Computed values

monoclinic Rb2SbCl6 in C2/m was studied in HSE06, where its computed E_gap equals 0.76 eV.
Within DD-RSH-CAM with spin-orbit coupling, tetragonal CsCdBrCl2 in P4/mmm is found to have a computed E_gap of 4.22 eV.